Formula	Symmetry	Case	Theory	Remark	Shortest Au–neighbor distance in the first coordination shell [Å]	Longest Au–X distance (X = first-shell neighbor) [Å]
Au4InBi	R3	-4.5% biaxial strain in the (0001) plane	PBEsol	doubtful	2.746	3.600